Simulation summary

According to r²SCAN+rVV10, the reaction S-S + HCl → S-Cl + H-S of one molecule with one S-S bond in amorphous-phase GeS₂ (at one 2.06 Å bond picked as typical, with the attacked S bonded to 1 S and 1 Ge, and the leaving S to 1 S and 1 Ge at an angle of 94° to the bond, before the molecule comes) (remark: a learned potential made the glass) has a Bader charge on the attacked S atom of -0.33 e and a Bader charge q(S) of the leaving atom of -0.32 e.